Crystal & Symmetry & System & Functional & Remark & Result \\
\hline
LiIr4Al3 & I4/mmm & - & DFT-r2SCAN & - & formation energy per atom -0.89 eV atom⁻¹ \\
AlCo$_3$U$_2$ & P6$_3$/mmc, #194 & - & DFT-r2SCAN & - & largest atom-resolved magnetic moment 1.21 μB; magnetization 0.00 T; magnitude of the spin polarisation P at the Fermi energy 0.00 %; energy of the lowest non-ferromagnetic order relative to the ferromagnetic state -9 meV per magnetic atom \\
Ag2HgSiSeS3 & Cm & - & DFT-r2SCAN & - & density 5.56 g/cm³; E$_{hull}$ (compound itself excluded from the hull) 29 meV atom⁻¹; crystal binding energy relative to isolated atoms 3.17 eV atom⁻¹ \\
C$_3$Ti$_2$V$_2$ & R$\bar{3}$m, #166 & (10$\bar{1}$7) slab & DFT-r2SCAN & - & E$_{vac}$ − E$_F$ 4.39 eV \\
NiSiTh & I4$_1$md, #109 & (1 1 2) slab, spin-unpolarized & DFT-r2SCAN & - & γ$_{surf}$ 1.41 J/m2 \\
F$_6$LiRbSn & P$\bar{3}$1c, #163 & - & r²SCAN+rVV10 & - & V/N 16.4 A^3/atom \\
Cs2LiTbCl6 & Fm-3m & - & r²SCAN+rVV10 & 4f levels left out & calculated band-gap energy 5.48 eV \\
As$_7$In$_8$P & F$\bar{4}$3m, #216 & Si$_{\mathrm{i}}$ & r²SCAN+rVV10 & - & interstitial silicon binding energy -3.85 eV; excess volume of the cell with one added Si atom over the pristine cell 22.9 Å^3; M$_{tot}$(host cell + one Si atom) − M$_{tot}$(host cell) 0.00 μB \\
zinc-blende GaSb & F$\bar{4}$3m, #216 & (1 1 0) slab & DFT-r2SCAN & - & r2SCAN molecular adsorption energy of CO$_2$ -0.15 eV \\
Cd$_5$STe$_4$ & R3m, #160 & - & r²SCAN+rVV10 & - & V/N 32.6 A^3/atom \\
ZnN2H4Te & P1 & - & r²SCAN+rVV10 & - & calculated smallest direct gap 2.82 eV \\
BrSe$_{15}$Zn$_{16}$ & Cm, #8 & (0 2 1) slab & DFT-PBEsol & - & γ$_{surf}$ 0.32 J/m2 \\
Ag$_2$K$_2$Se$_4$Zr & C222, #21 & - & r²SCAN+rVV10 & - & bulk modulus B$_0$ 27 GPa \\
GeC$_6$P$_2$H$_{18}$Cl$_4$ & P2$_1$/c, #14 & (1 1 $\bar{1}$) slab & r²SCAN+rVV10 & - & γ$_{surf}$ 0.15 J/m2 \\
In$_2$IrSr & Cmcm, #63 & (1 0 0) slab, slab: large & RPBE & - & N adsorption energy (RPBE) 0.31 eV; O adsorption energy (RPBE) -0.71 eV; ΔE_N* − ΔE_O* (RPBE) 1.03 eV \\
Y3Mg3N & Fd-3m & neutral N vacancy, N-rich & DFT-r2SCAN & - & formation energy 3.24 eV \\
Ti5Sn2 & C2/m & - & DFT-r2SCAN & - & formation energy per atom -0.33 eV atom⁻¹ \\
MnFeAl & Pmmm & - & DFT-r2SCAN & - & density 5.84 g/cm³; E$_{hull}$ (compound itself excluded from the hull) 96 meV atom⁻¹; crystal binding energy relative to isolated atoms 3.97 eV atom⁻¹; density of states at the Fermi level 0.53 per eV per atom \\
HfO$_4$Si & I4$_1$/amd, #141 & - & DFT-r2SCAN & - & Fröhlich polaron coupling constant α$_e$ of conduction-band electrons 4.78; Fröhlich polaron binding energy for electrons 395.7 meV; Fröhlich polaron coupling constant α$_h$ of valence-band holes 4.22; hole Fröhlich polaron binding energy E$_{pol}$ 346.1 meV; optical dielectric constant entering the Fröhlich polaron model 3.71; ε$_{static}$ (polaron model input) 11.6 \\
O$_{19}$Sr$_8$V$_6$ & Pmmm, #47 & - & DFT-r2SCAN & the magnetic order is undecided & largest atom-resolved magnetic moment 1.03 μB; magnetization 0.02 T; magnitude of the spin polarisation P at the Fermi energy 3 %; energy of the lowest non-ferromagnetic order relative to the ferromagnetic state 0.0 meV per magnetic atom \\
Ag$_5$La$_6$Pt & Cmmm, #65 & - & DFT-r2SCAN & - & V/N 27.1 A^3/atom \\
Co$_5$GaMn$_6$ & P3m1, #156 & (10$\bar{1}$2) slab & DFT-r2SCAN & - & γ$_{surf}$ 2.10 J/m2 \\
wolframite-type O$_4$ScTa & P2/c, #13 & vanadium substituting for scandium & the study of a defect in DD-RSH-CAM (with r²SCAN's lattice and size correction) & - & DD-RSH-CAM donor ionization energy 4.61 eV; E$_A$ − E$_{VBM}$ of the defect (DD-RSH-CAM) 4.96 eV; DD-RSH-CAM depth of the defect's deepest level from the nearer band edge 2.47 eV \\
Ca$_3$Ni$_4$O$_{32}$S$_8$Sr & C2, #5 & (1 1 $\bar{1}$) slab & r²SCAN+U & - & γ$_{surf}$ 0.62 J/m2 \\